First-principles data

r2SCAN+SOC predicts that Be at the Cu position (BeCu) in Cu3Au-type PtCu3 (1 out of 24) (remark: doubtful: it includes the strain energy of another functional's geometry) has a substitution energy of -0.65 eV.
MACE-MPA-0 (machine-learned potential) predicts that Zn at the Pb position (ZnPb) in rock-salt PbTe (1 out of 16) has a substitution energy of 0.59 eV.
HSE06 hybrid DFT gives In at the Pb position (InPb) (site 1 of 2) in rhombohedral lead zirconium niobium oxide Pb2ZrNbO6 (R3m) (1 out of 8) a substitution energy of -1.19 eV.
N12 predicts that Ni substituting for Co (next to 8 Si) in MoCo3Si5 (I-4m2) (1 in 12) has a substitution energy of 0.19 eV.
r2SCAN+D3(BJ) gives Ba substituting for K (next to 3 Bi and 6 K) in RbK2Bi (P-6m2) (1 in 12) (remark: doubtful) a substitution energy of -0.36 eV.
GGA-PBEsol predicts that H at the O position (HO) (site 2 of 4) in triclinic Na4GeO4 (P-1) (1 out of 16) has a substitution energy of 5.07 eV.
GGA-PBEsol predicts that Na at the Nb position (NaNb) in double perovskite Sr2AlNbO6 (1 out of 4) (remark: doubtful) has a substitution energy of 12.96 eV.
r2SCAN+D3(BJ)-ATM predicts that Zr substituting for Y (6-fold site) in Y3RuO7 (C2221) (1 in 12) (remark: not the ground state; doubtful: it includes the strain energy of another functional's geometry) has a substitution energy of -0.11 eV.
r2SCAN meta-GGA predicts that Re at the In position (ReIn) in Bi2Te3-type In2Te3 (R-3m) (1 out of 14) (remark: doubtful: it includes the strain energy of another functional's geometry) has a substitution energy of 1.59 eV.
HSE06+D3(BJ) gives Pb at the Sn position (PbSn) in trigonal tin zirconium niobium sulfide SnZrNb2S8 (P3m1) (1 out of 4) (remark: doubtful: it includes the strain energy of another functional's geometry) a substitution energy of 1.83 eV.
GGA-PBEsol predicts that Sb substituting for Zn in CdZnGeO4 (Imma) (1 in 4) has a substitution energy of 2.50 eV.
GGA-PBEsol gives N at the O position (NO) (next to 2 Sc and 2 Y) in orthorhombic yttrium scandium oxide YSc2O4 (Cmcm) (1 out of 24) a substitution energy of 2.40 eV.
DFT-LDA gives Cd at the Rh position (CdRh) in CsCl-type RhIn (Pm-3m) (1 out of 16) a substitution energy of 1.91 eV.
r2SCAN+SOC gives Ag at the Mg position (AgMg) in hexagonal MgLaSn intermetallic (P63/mmc) (1 out of 12) a substitution energy of -0.08 eV.
r2SCAN meta-GGA predicts that Ru substituting for W in WAs2 (C2/m) (1 in 12) has a substitution energy of -0.20 eV.
r2SCAN+SOC gives Ta substituting for Nb (14-fold site) in Ti2Nb5Mo (I4/mmm) (1 in 20) (remark: doubtful: it includes the strain energy of another functional's geometry) a substitution energy of -0.01 eV.
SevenNet-0 (machine-learned potential) gives I substituting for Te (site 1 of 2) in YSc2In3Te6 (C2/m) (1 in 18) a substitution energy of -0.36 eV.
GGA-PBEsol predicts that Mo at the W position (MoW) in tetragonal aluminum tungsten oxide Al2WO6 (P42/mnm) (1 out of 4) has a substitution energy of 1.12 eV.
r2SCAN meta-GGA gives Se at the S position (SeS) (site 4 of 4) in monoclinic scandium sulfide Sc5S7 (C2/m) (1 out of 21) a substitution energy of 0.57 eV.
MACE-MPA-0 (machine-learned potential) gives Ta at the Cu position (TaCu) in η-Ti4Cu2O (1 out of 8) a substitution energy of 1.22 eV.
vdW-DF-C09 predicts that Ta substituting for Hf in Hf2ZrIr9 (P4/mmm) (1 in 4) (remark: doubtful: it includes the strain energy of another functional's geometry) has a substitution energy of 0.30 eV.
HSE06 hybrid DFT predicts that Mn at the Co position (MnCo) in hexagonal palladium cobalt germanide PdCoGe (P-62m) (1 out of 9) (remark: not the ground state; doubtful: it relaxed to a cell whose proportions differ from the given one's by over 8%) has a substitution energy of -1.01 eV.
r2SCAN+D4 gives Ba at the Cs position (BaCs) in rhombohedral cesium ytterbium chloride CsYbCl3 (R-3m) (1 out of 7) a substitution energy of 1.95 eV.
r2SCAN+D3(BJ)-ATM predicts that Mg at the Li position (MgLi) in cubic LiZrPdAl intermetallic (F-43m) (1 out of 8) has a substitution energy of 0.99 eV.